DFT results

We ran LAK on orthorhombic BiIn<sub>2</sub>Cu<sub>3</sub> (space group Amm2) and found that its average DOS within approximately ±0.2 eV of the Fermi level is 0.331 states/eV per atom.